First-principles data

[MACE-MPA-0 (machine-learned potential)] CuTe (copper monotelluride) [Fm-3m] (remark: doubtful: it includes the strain energy of another functional's geometry): energy relative to the Pmmn structure = 84.98 meV/atom
[r²SCAN] ordered Sn0.375Si0.625 [P-43m], under an applied pressure of 2 GPa: lattice constant a = 5.816 Å, density = 4.192 g/cm³, mean distance to the nearest neighbour = 2.453 Å, mean distance from the Sn site to its 4 nearest neighbours = 2.565 Å
[MACE-MPA-0 (machine-learned potential)] Al5BAs6 [P3m1]: bulk modulus = 79 GPa
[PBE+D3(BJ)] Mg3H4Se5 [P-3m1], under an applied pressure of 4 GPa: change in volume = -10.15 %
[PBEsol] 8H-SiC [P63mc]: theoretical band gap = 1.65 eV [experimental value: band gap = 2.86 eV (8H, indirect, exciton gap)]
[PBE+U] Rb2MnSe2O6 [R-3m]: formation energy = -1.76 eV per atom
[rev-vdW-DF2] SnGeBi2Te5 [R3m]: lattice constant a = 4.352 Å, lattice constant c = 54.47 Å, density = 6.956 g/cm³, mean distance to the nearest neighbour = 3.031 Å, shortest distance from Te to its first shell of neighbours = 2.880 Å, longest distance from Te to its first shell of neighbours = 3.298 Å
[PBE+D3(BJ)] LuNbSe6 [Pm], at 1 GPa: volume = 21.8 Å³ per atom